Calculated properties

YVS4 (space group P-1); HSE06+D3; volume: 25.0 Å³/atom
W3Ti (space group Fm-3m); mBEEF (remark: doubtful); average DOS within approximately ±0.2 eV of the Fermi level: 0.751 states/eV per atom
MgHg6Te7 (space group R3m), -1.6% axial strain in the [0001] direction; LDA; calculated bandgap energy: 0.00 eV
NbV2Mo (space group C2); SOGGA; calculated bandgap energy: 0.00 eV
Mg3V2O8 (space group Cmce), +1% biaxial strain in the (001) plane, other dimensions held; PBEsol (remark: without LO-TO splitting); top zone-centre optical mode: 901 cm⁻¹
Ir2Te (space group P63/mmc); HISS; average DOS within approximately ±0.2 eV of the Fermi level: 0.492 states/eV per atom
Sc2PbSnO6 (space group R3), under biaxial strain of +2% in the (0001) plane; HSE06; strain perpendicular to the (0001) plane: -1.694 %
Co7Al (space group Fm-3m), +0.75% axial strain in the [001] direction; PET-OMat-S (machine-learned potential); lowest optical-branch frequency at the BZ center (negative for an imaginary mode): 89.19 cm⁻¹
MgYAuGa (space group F-43m); r²SCAN+D3(BJ); volume: 20.0 Å³/atom
MgZn3Se2Te2 (space group P3m1), under biaxial strain of -3.6% in the (0001) plane; HSE06; unit-cell parameter a: 4.073 Å; unit-cell parameter c: 14.32 Å; theoretical density: 5.114 g cm⁻³; mean nearest-neighbour distance: 2.529 Å; shortest Te nearest-neighbour distance: 2.588 Å; distance from tellurium to the furthest atom in its first coordination sphere: 2.783 Å
TiNbGe (space group Ima2); r²SCAN; average DOS within approximately ±0.2 eV of the Fermi level: 0.586 states/eV per atom; orientationally averaged unscreened plasma frequency: 3.635 eV; product of resistivity and electron mean free path, averaged over directions: 14.42 10⁻¹⁶ Ω m²
YScSb (space group P4/nmm); HSE06 (remark: without LO-TO splitting); top zone-centre optical mode: 262 cm⁻¹
primitive mixed CuAu Cu2ZnSnSe4; mBEEF; average DOS within approximately ±0.4 eV of the Fermi level: 0.196 states/eV per atom
Al5P3As2 (space group Imm2), pressurized to 4 GPa; PBEsol; volume: 20.5 Å³/atom
Mg2Cd3Te5 (space group I-4m2), +1.6% axial strain in the [100] direction; WC; energy relative to the unstrained structure: 0.936 meV atom⁻¹; σ (uniaxial, tension positive): 0.539 GPa
Ca2PtAuP2 (space group P-6m2), under biaxial strain of +1.5% in the (001) plane; SevenNet-0 (machine-learned potential); volume: 21.1 Å³/atom